Computed values

crystal; case; method; remark; Bader effective charge of titanium in the ground state [e]; QTAIM charge of Ti in the presence of the core hole, including the hole's charge [e]
clean (100) surface of TiN; "surface Ti atom (bonded to 5 N, and to C of the adsorbate; 0.1 Å above the adsorbate-free surface's top heavy atom; one of 2 alike) beside the adsorbed product of the step ZnEt* → Zn* + Et* (earlier: ZnEt2 dissociates at its bond to Et), coverage 0.86 per nm²"; r2SCAN on r2SCAN+rVV10 geometries; the product may have lower forms; 1.93; 1.55